Calculated properties

Crystal  Symmetry  Theory  Remark  Result
HfZrSn4S8Se4  Cm  r2SCAN+D3(BJ)  doubtful  CBM effective mass 0.54 m₀
Pd3Pt3Si2Ge  Pm  DFT-PBE  doubtful: it includes the strain energy of another functional's geometry  formation enthalpy -0.61 eV per atom